Simulation summary

Calculations on rhombohedral Ca2Rh3Al [R-3m, #166] with DFT-r2SCAN yield a net moment of 0.00 μB per atom. Calculations on trigonal NiGeTeO6 [P-31c, #163] with r²SCAN+U yield a net moment of 0.00 μB per atom. Calculations on orthorhombic AgHgBr3 [Cmc21, #36] with optB86b-vdW yield a net moment of 0.00 μB per atom. With DFT-HSE06, we obtain for rhombohedral ErBi3O6 [R-3, #148] (remark: 4f moments left out) a net moment of 0.00 μB per atom. Calculations on triclinic In2O(PO4) [P-1, #2] with r²SCAN+rVV10 yield a net moment of 0.00 μB per atom. With DFT-r2SCAN, we obtain for Ti3S [Cmcm] a net moment of 0.00 μB per atom. With DFT-HSE06, we obtain for Gd15LuCu16O48 [R3] (remark: the magnetic order is undecided) a net moment of 0.09 μB per atom. Calculations on tetragonal Ni18MnO20 [I4/mmm, #139] with r²SCAN+U yield a net moment of 0.08 μB per atom.